Calculated properties

- In₂Au₃P₅ (space group R3m, rhombohedral): MACE-MPA-0 (machine-learned potential) lowest optical phonon at the zone centre (negative if imaginary) 17.81 cm⁻¹
- Mg2Al2S3Te2 (space group P-3m1), at 3 GPa: r²SCAN+D3(BJ) lowest optical phonon at the zone centre (negative if imaginary) 38.41 cm⁻¹